Computed values

At the PBEsol on HSE06 geometries level, the C-Zn pair (CO–ZnAl) in α-Al$_{2}$O$_{3}$ in R$\bar{3}$c, No. 167 (charge +2, spin 1/2, about C1 symmetry, nucleus: Al with 5 O at 1.84 to 1.99 Å and 1 C at 2.18 Å, 2.18 Å from the atom with the most spin) shows an e²qQ/h of ²⁷Al of 5.05 MHz and an atomic spin population (Voronoi partitioning) of 0.030 electrons. At the r2SCAN on HSE06 geometries level, Ca on Al's site next to a vacancy of N in wurtzite AlN in P63mc (charge +1, spin 1/2, about Cs symmetry, nucleus: Al with 3 N at 1.82 to 1.84 Å, 3.75 Å from the atom with the most spin) shows an e²qQ/h of ²⁷Al of 24.5 MHz and an atomic spin population (Voronoi partitioning) of 0.057 electrons. At the HSE06 hybrid DFT level, an Al-vacancy complex (AlC–VC) in cubic C in Fd$\bar{3}$m, No. 227 (charge 0, spin 1/2, about Cs symmetry, nucleus: Al with 6 C at 1.98 to 2.06 Å, part of the defect, 2.06 Å from the atom with the most spin) shows an e²qQ/h of ²⁷Al of 5.00 MHz, an EFG asymmetry (V$_{xx}$ − V$_{yy}$)/V$_{zz}$ of 0.88, an atomic spin population (Voronoi partitioning) of 0.019 electrons, a l = 0 projected spin population in the atom's PAW sphere of -0.009 electrons, a p-projected spin magnetization within the atom's PAW sphere of -0.018 electrons and an atomic d spin population ρ$_{d}$ (PAW sphere) of 0.042 electrons. According to DD-PBE0 on HSE06 geometries, Al on Ti's site next to interstitial H in tetragonal SrTiO3 in I4/mcm (charge +1, spin 1/2, about C1 symmetry, nucleus: Al with 6 O at 1.85 to 2.06 Å and 1 H at 2.06 Å, part of the defect, 1.89 Å from the atom with the most spin) (remark: some of the distortion may be the host's own) has an e²qQ/h of ²⁷Al of 4.72 MHz and an atomic spin population (Voronoi partitioning) of -0.010 electrons.